Calculated properties

PBE0-D3(BJ) predicts that the gas-phase reaction Nb(tBu)Cl4 → NbCl4 + tBu has a Nb-C bond distance to the departing ligand in the reactant complex of 2.167 Å, an overall Wiberg-Mayer bond order between the leaving ligand and the rest of the complex of 0.84, a compliance-based force constant of the bond that breaks of 139 N/m, a net charge on the dissociating ligand in the undissociated reactant from Bader analysis of -0.20 e and an electronic bond dissociation energy without fragment relaxation of 267 kJ mol⁻¹. PBE0-D3(BJ) predicts that the gas-phase reaction Nb(iBu)Cl4 → NbCl4 + iBu has a Nb-C bond distance to the departing ligand in the reactant complex of 2.146 Å, an overall Wiberg-Mayer bond order between the leaving ligand and the rest of the complex of 0.88, a compliance-based force constant of the bond that breaks of 184 N/m, a net charge on the dissociating ligand in the undissociated reactant from Bader analysis of -0.21 e and an electronic bond dissociation energy without fragment relaxation of 268 kJ mol⁻¹. PBE0-D3(BJ) gives the gas-phase reaction NbEtCl4 → NbCl4 + Et a Nb-C bond distance to the departing ligand in the reactant complex of 2.154 Å, an overall Wiberg-Mayer bond order between the leaving ligand and the rest of the complex of 0.90, a compliance-based force constant of the bond that breaks of 172 N/m, a net charge on the dissociating ligand in the undissociated reactant from Bader analysis of -0.23 e and an electronic bond dissociation energy without fragment relaxation of 258 kJ mol⁻¹.